First-principles data

We ran HSE06//r2SCAN+rVV10 on the removal of one surface atom as SiF(g) on initially bare Si(100), with buckled dimers (p(2×2)), after adsorbing 0.8 HF per nm² (1.18 nm² cell) (remark: not checked against measurements; an upper bound) and found that its removal energy (at the easiest site found, with any ligands taken from the surface) is 6.04 eV.

When the removal of one surface atom as CuO(g) on Cu(110) slab, initially bare, with O surface coverage of 11.2 atoms per square nanometre (0.72 nm² cell) is calculated with r2SCAN+rVV10 (remark: not checked against measurements; a rebuilt layer, which a real surface needn't reach; an upper bound; r2SCAN+rVV10's magnetism here may be an artefact), the removal energy (at the easiest site found, with any ligands taken from the surface) is 6.40 eV.

When the removal of one surface atom as H2O(g) on fluorinated α-Al2O3(0001) with 15.3 μ-F per nm², after adsorbing 5.8 HF/nm² (1.37 nm² cell) is calculated with rev-vdW-DF2//r2SCAN+rVV10 (remark: not checked against measurements; a rebuilt layer, which a real surface needn't reach; an upper bound), the removal energy (at the easiest site found, with any ligands taken from the surface) is 1.50 eV.

When the removal of one surface atom as GeI(g) on Si0.5Ge0.5(100)(2×1) with one H per dimer atom, after H-to-I exchange of 3.3 H/nm² (1.23 nm² cell) is calculated with rev-vdW-DF2//r2SCAN+rVV10 (remark: not checked against measurements; an upper bound; one random arrangement of the alloy), the removal energy (at the easiest site found, with any ligands taken from the surface) is 4.78 eV.